First-principles data

HSE06 hybrid DFT run on Mo_W–H_ad complex in free-standing monolayer 2H-WSe2 (remark: the same atoms are lower as another defect; not checked against measurements) finished: formation energy when neutral (from bcc Mo, H2 gas and bcc W) = 1.43 eV